Compound & Space group & Case & Method & Remark & Result \\
\hline
Cd3ZnS3Te & Cm & (010) surface, 6.2 Å film & DFT (PBEsol) & - & E$_{vac}$ − E$_{VBM}$ 5.85 eV \\
galena (PbS) & - & N incorporated on the S sublattice, 1 out of 16 & TPSS & doubtful: it includes the strain energy of another functional's geometry & energy of substitution 3.68 eV \\